First-principles data

Within PBEsol on HSE06 geometries, Si_Hf–O_i in monoclinic HfO2 (charge +1, spin 1/2, about C1 symmetry, nucleus: O with 1 O at 1.32 Å and 2 Hf at 2.20 to 2.53 Å, 1.32 Å from the atom with the most spin) is found to have a ¹⁷O hyperfine coupling (Axx + Ayy + Azz)/3 of -11.5 MHz, a ¹⁷O dipolar hyperfine coupling T (A∥ = a_iso + 2T) of -51.9 MHz, a ¹⁷O nuclear quadrupole coupling e²Qq/h of -14.4 MHz and a net spin within the atom's Voronoi cell of 0.303 electrons. Within PBEsol on HSE06 geometries, C_O–Ge_Si in low quartz (SiO2) (charge -1, spin 1/2, about C1 symmetry, nucleus: O with 2 Si at 1.59 to 1.63 Å, 2.76 Å from the atom with the most spin) is found to have a ¹⁷O hyperfine coupling (Axx + Ayy + Azz)/3 of -7.03 MHz, a ¹⁷O dipolar hyperfine coupling T (A∥ = a_iso + 2T) of -1.52 MHz, a ¹⁷O nuclear quadrupole coupling e²Qq/h of -4.86 MHz and a net spin within the atom's Voronoi cell of 0.010 electrons. Within DD-PBE0 on HSE06 geometries, Ge_Al–H_i in α-Al2O3 [R-3c] (charge +1, spin 1/2, about C1 symmetry, nucleus: O with 3 Al at 1.84 to 1.96 Å and 1 Ge at 1.94 Å, 1.94 Å from the atom with the most spin) (remark: this charge is never the stable one) is found to have a ¹⁷O hyperfine coupling (Axx + Ayy + Azz)/3 of -147 MHz, a ¹⁷O dipolar hyperfine coupling T (A∥ = a_iso + 2T) of -20.8 MHz, a ¹⁷O nuclear quadrupole coupling e²Qq/h of 2.94 MHz and a net spin within the atom's Voronoi cell of 0.125 electrons.